Calculated properties

Q: What does r2SCAN+rVV10 give for NiAuBi4 in C2/c?
A: The permittivity at 633 nm (ε1) is -5.5 and the permittivity at 633 nm (ε2) is 28.

Task: estimate the r²SCAN result for Hf2Ni6Ge in P-3m1.
Answer: nearest neighbours (Ni–Ge) 2.33 Å and nearest neighbours (Hf–Ni) 2.67 Å

Q: What does r²SCAN give for Hf6MnIn2 in P-62m?
A: The volume is 21 Å³/atom.

Q: What does r²SCAN give for ordered CaIn1.5Ga0.5 in P3m1?
A: The colour CIELAB (L*) is 86, the colour CIELAB (a*) is 0.00, the colour CIELAB (b*) is 3 and the colour CIELAB (C*) is 3.

Q: What does r2SCAN+rVV10 give for Cs2Sc2HfSe6 in C2/m?
A: The electron density of states mass is 1.3 m_e, the effective density of conduction states at 300 K is 3.8e+19 per cm³, the distance to the next conduction band is 0.31 eV, the hole mass is 0.57 m_e, the hole density of states mass is 1.7 m_e and the effective density of valence states at 300 K is 5.5e+19 per cm³.

Q: What does HSE06 give for CuHgSBr in Pbam?
A: The calculated least direct gap is 1.64 eV, the calculated band gap with spin-orbit coupling is 1.61 eV and the calculated least direct gap with spin-orbit coupling is 1.65 eV.

Task: estimate the r²SCAN result for YPt2ZnGa2 in P-3m1.
Answer: states at the Fermi level 0.38 per eV per atom

Q: What does r2SCAN + spin-orbit coupling give for Ni6PtGa in P-6m2?
A: The magnetic anisotropy constant is -1.41 MJ/m³, the magnetic anisotropy energy is -0.12 meV per magnetic atom and the spin magnetisation is 0.46 T.

Task: estimate the r2SCAN+rVV10 result for K2Na2NpS4 in C2/m.
Answer: mean Bader charge (K) 0.81 e, mean Bader charge (Na) 0.83 e, mean Bader charge (Np) 2.07 e and mean Bader charge (S) -1.34 e

Task: estimate the r²SCAN result for Sr2Pd3AlGe4 in P-4m2.
Answer: wavelength (dip in reflectance) 460 nm and reflectance (dip in reflectance) 32 %

Q: What does r2SCAN + spin-orbit coupling give for C17H14Cl2O3 in P-1?
A: The valence spin splitting is 0.00 meV, the valence spin splitting coefficient α is 0.00 eV Å, the conduction spin splitting is 0.00 meV and the conduction spin splitting coefficient α is 0.00 eV Å.

Task: estimate the r²SCAN result for V2Rh9Pt in P4/mmm.
Answer: interband ε2 (0.5 eV) 166, interband ε2 (0.75 eV) 120, interband ε2 (1 eV) 92, interband ε2 (1.25 eV) 87, interband ε2 (1.5 eV) 69 and interband ε2 (2 eV) 44

Task: estimate the HSE06 result for ordered SrSe0.5S0.5 in P4/nmm.
Answer: calculated band gap 3.1 eV

Task: estimate the r²SCAN result for Ba2NpAmO6 in Fm-3m.
Answer: net moment 0.0 μB/atom

Q: What does r²SCAN give for LiBa2AlSi2 in Ibam?
A: The field gradient Vzz (Si) is -1.44 ×10²¹ V/m² and the field gradient's asymmetry (Si) is 0.65.

Q: What does r2SCAN+rVV10 give for Hg4I in C2/m?
A: The resistivity times mean free path along worst axis is 60.5 ×10⁻¹⁶ Ω m².

Task: estimate the r²SCAN result for Rb2CaP2O6 in R-3m.
Answer: energy of formation -2.6 eV/atom

Q: What does r²SCAN give for cobalt monosilicide in Pnma?
A: The elastic constant (C11) is 405 GPa, the elastic constant (C12) is 121 GPa, the elastic constant (C13) is 136 GPa, the elastic constant (C22) is 248 GPa, the elastic constant (C23) is 126 GPa and the elastic constant (C33) is 372 GPa.

Task: estimate the r2SCAN+U result for NaSn2MoF8 in P-1.
Answer: electrons per atom (filled shells, Sn 5s) 1.7, band centre from the valence band top (filled shells, Sn 5s) -3.75 eV, electrons per atom (filled shells, Sn 5p) 0.9, band centre from the valence band top (filled shells, Sn 5p) -4.00 eV, electrons per atom (filled shells, Mo 4d) 3.8 and band centre from the valence band top (filled shells, Mo 4d) -2.54 eV

Q: What does r²SCAN give for ZrPd4Sb in Cmmm?
A: The states at the Fermi level per eV per atom of its element (Zr 4d) is 0.76, the states at the Fermi level per eV per atom of its element (Pd 4d) is 0.16, the states at the Fermi level per eV per atom of its element (Sb 5s) is 0.054 and the states at the Fermi level per eV per atom of its element (Sb 5p) is 0.29.

Task: estimate the r²SCAN result for ScHf2Ru3 in P4/mmm.
Answer: mean Bader basin volume (Sc) 10.1 Å³, mean Bader basin volume (Hf) 12.8 Å³ and mean Bader basin volume (Ru) 21.5 Å³

Task: estimate the r2SCAN+U+rVV10 result for K2TlCrCl8 in P2/m.
Answer: site moments (Cr) 2.71 μB

Task: estimate the r²SCAN result for full-Heusler Ru2TiSi.
Answer: mean Bader basin volume (Ru) 16.4 Å³, mean Bader basin volume (Ti) 8.4 Å³ and mean Bader basin volume (Si) 11.7 Å³

Task: estimate the r2SCAN shifted to the HSE06 gap result for Rb4Sr3UO8 in R-3m.
Answer: refractive index at 589 nm (across c) 1.87 and refractive index at 589 nm (along c) 1.82

Task: estimate the r2SCAN+rVV10 result for C17H11Cl2CuN3 in P-1.
Answer: mean Bader basin volume (Cu) 10.8 Å³, mean Bader basin volume (C) 9.9 Å³, mean Bader basin volume (N) 12.4 Å³, mean Bader basin volume (H) 6.2 Å³ and mean Bader basin volume (Cl) 33.3 Å³

Task: estimate the r²SCAN result for MnPdPtZn in I-4m2.
Answer: electrons per atom (filled shells, Zn 3d) 10 and band centre from the Fermi level (filled shells, Zn 3d) -7.59 eV

Task: estimate the r2SCAN+U result for Na5V3Cl12 in P-62m.
Answer: field gradient Vzz (V) -2.60 ×10²¹ V/m², field gradient's asymmetry (V) 0.85, quadrupole coupling size (V) 3.27 MHz and highest NQR line (V) 0.648 MHz

Task: estimate the HSE06 result for InIrO4 in I41md.
Answer: calculated band gap 1.1 eV

Q: What does r²SCAN give for LaAgAs2 in Fmm2?
A: The mean Bader basin volume (La) is 21.7 Å³, the mean Bader basin volume (Ag) is 18.4 Å³ and the mean Bader basin volume (As) is 25.6 Å³.

Q: What does r²SCAN give for Sc3Zr3TiN8 in R-3m?
A: The mean Bader charge (Sc) is 1.87 e, the mean Bader charge (Zr) is 2.25 e, the mean Bader charge (Ti) is 2.04 e and the mean Bader charge (N) is -1.80 e.

Task: estimate the r²SCAN result for Ta2Fe3Ir in P63/mmc.
Answer: volume 14 Å³/atom

Q: What does r²SCAN give for BaCu5GaP2 in P4/mmm?
A: The mean Bader charge (Ba) is 1.35 e, the mean Bader charge (Cu) is 0.08 e, the mean Bader charge (Ga) is 0.17 e and the mean Bader charge (P) is -0.95 e.